Computed values

intermetallic HfPd6Al (space group P4/mmm, No. 123), Ni on the Pd site (Ni_{Pd}) (next to 4 Hf and 8 Pd), 1-in-24 replacement by r²SCAN+rVV10 => energy of substitution 0.68 eV
AlCu4GaScTi (space group P4/mmm, No. 123) by LDA => density of states N(E) averaged over approximately E_F ± 0.4 eV 0.322 states/eV per atom
Ge4Si3 (space group Imm2, No. 44) by LDA => calculated largest gap near E_F 0.341 eV, calculated highest occupied to lowest unoccupied eigenvalue gap 0.341 eV
intermetallic CoNi2Al2, thin film exposing the (10-11) face, roughly 9 angstroms thick, using the ordered phase's crystallographic axes, outermost aluminum atoms replaced by indium by r²SCAN => net magnetization 0.38 Bohr magnetons per atom
Ag2CuGa2 (space group I4mm) by r²SCAN+SOC => density of states N(E) averaged over approximately E_F ± 0.4 eV 0.303 states/eV per atom
intermetallic PdPtBi2 (space group P-3m1, No. 164) by r²SCAN => lattice constant a 4.333 Å, cell length c 5.629 Å, crystallographic density D_x 13.05 g cm⁻³, average distance from each atom to its closest neighbor 2.835 Å, average distance between Pd and its 8 nearest neighbours 2.868 Å
Na2LiRhCl6 (sodium lithium rhodium chloride) (space group R3, No. 146), neutral Rh interstitial (Rh_{i}), supercell size: 30 atoms by r²SCAN => net spin magnetic moment per cell 1 μB, largest local magnetic moment (spin contribution) 1.503 μB
CdSe2Te3Zn4 (space group R3m, No. 160), (11-20) surface plane, 6.3 Å thick by HISS => CBM depth below vacuum 3.31 eV
intermetallic LaY5Al4 (space group P4/mmm, No. 123), (110) surface plane, 7.5 Å thick by r²SCAN => average distance from each atom to its closest neighbor 3.135 Å, shortest nearest-neighbor distance 3.011 Å
HfW2RuO8 (hafnium tungsten ruthenium oxide) (space group Cmm2, No. 35), (010) surface plane, 6.9 Å thick by r²SCAN => density of states N(E) averaged over approximately E_F ± 0.2 eV 0.511 states/eV per atom
HfS3 (hafnium sulfide) (space group P21/m, No. 11), Ir on the Hf site (Ir_{Hf}), x_Ir = 25% by evGW0@r²SCAN (remark: doubtful) => calculated largest gap near E_F 1.071 eV; vs expt.: undoped HfS3 (ZrSe3 type, P21/m): optical gap = 1.95 eV (diffuse reflectance spectroscopy)
Sb2TeSeBr2 (space group Pm) by SCAN+rVV10 => formation energy referenced to the P3m1 phases of SbTeBr and SbSeBr 4.383 meV per atom